Calculated properties

[r2SCAN molecular dynamics] O-modified Al(111) (21.8 O nm⁻² added to the bare surface), recoil ejection of AlO from the surface, AlO kicked as a unit along the outward surface normal, shared ligands included, bound by 4 Al-Al, 3 Al-O and 2 O-Al bonds, Al 0.66 Å below the topmost atom, 0.83 nm² supercell, T = 0 K, one 15.28 eV recoil trajectory: E_kin,⊥(AlO) at t = 66.61 fs = 2.21 eV, E_kin,⊥(AlO) at t = 83.74 fs = 1.67 eV, E_kin,⊥(AlO) at t = 102.73 fs = 1.41 eV